Calculated properties

compound	symmetry	case	functional	remark	E_vac − E_F [eV]
LaAg4Al2	I4/mmm	(100) surface, 7.0 Å film	r2SCAN+SOC	-	3.86
CoNiCu4 (11-20)	P3m1, No. 156	t_film = 3.7 Å	HSE	-	4.29
Y2PdGa (110)	P4/mmm, No. 123	t_film = 7.4 Å	HSE	-	3.37
MnPt6Ni5 (001)	P2/m, No. 10	t_film = 12.9 Å	HSE	doubtful	4.69
HfTaSi	-	film with its surfaces parallel to the (001) planes, roughly 7 angstroms thick, using the ordered phase's crystallographic axes, outermost hafnium atoms replaced by zirconium	r²SCAN	-	3.00
ZrAgZn2 (110)	Fm-3m, No. 225	t_film = 11.3 Å	GGA-PBEsol	-	4.33
ZrIr4Sn6 (001)	I-42m, No. 121	t_film = 14.4 Å	GGA-PBEsol	-	4.61
VMn3Te8	-	neutral V-on-Te antisite (next to 3 Mn) in a sheet, 36-atom cell	HSE	-	5.11
CaMnFeGe2 (100)	I-4m2, No. 119	t_film = 5.8 Å	r²SCAN	-	3.86
HfTa2NbN4 (11-20)	P3m1, No. 156	t_film = 7.5 Å	r2SCAN+SOC	-	4.11
La6GaSb2	-	(10-10) film, about 15 Å thick (on the ordered crystal's own axes)	r²SCAN	-	2.96
Zr2Ni2In (110)	Cmmm, No. 65	t_film = 11.3 Å	r2SCAN+rVV10	-	3.77
Hf3Mn2Pd (110)	P4/mmm, No. 123	t_film = 4.5 Å	HSEsol	-	4.13
Sc3RuPt2	-	film with its surfaces parallel to the (10-10) planes, thickness ≈ 12 Å, indexed as {211} in the underlying cubic cell, Ir substituted for the outermost Pt	rVV10	-	3.85
Ta2Nb5Co6	R-3m	(10-11) surface, 8.4 Å film	HSE	-	4.20
La5Ag4Al (110)	P4/mmm, No. 123	t_film = 10.6 Å	DFT-LDA	-	3.10
Zr4RuRh	P4/mmm	(101) surface, 12.5 Å film	GGA-PBEsol	-	3.11
Sc2ZrCo3 (110)	P4/mmm, No. 123	t_film = 8.8 Å	HSEsol	-	4.22
Ag2RhCl6	R-3, No. 148	atomically thin sheet, 2-layer	DFT-LDA	doubtful	6.85
Ag3BiTe4 (010)	Pmn21, No. 31	t_film = 15.5 Å	HSE	-	5.22
Sr4Cu2Al3 (010)	C2/m, No. 12	t_film = 4.0 Å	GGA-PBEsol	-	2.47
SrIrCoSi2 (100)	I-4m2, No. 119	t_film = 8.0 Å	OFR2	-	3.85
CaRh2Ge2	P4/nmm	(100) surface, 6.3 Å film	r2SCAN+SOC	-	3.92
FePt4Pd4 (100)	I4/mmm, No. 139	t_film = 8.2 Å	GGA-PBEsol	-	5.12
TiAl5 (010)	C2/m, No. 12	t_film = 12.8 Å	rev-vdW-DF2	-	4.11
RuRhCoAl3	P3m1	(11-20) surface, 8.3 Å film	r²SCAN	-	4.78
In3Se4 (110)	C2/m, No. 12	t_film = 11.4 Å	r2SCAN-L	-	4.48
TiMo3	Cmmm	(010) surface, 6.7 Å film	DFT-LDA	-	5.13
MgSc6Ir5 (001)	Immm, No. 71	t_film = 20.6 Å	r2SCAN+SOC	-	3.75
Mg5Ag4Cu (110)	P4/mmm, No. 123	t_film = 9.1 Å	HSE12s	-	3.98
MgRuGa	Amm2	(100) surface, 14.7 Å film	GGA-PBEsol	-	4.18
BaScAs (101)	P4/nmm, No. 129	t_film = 4.0 Å	GGA-PBEsol	-	3.09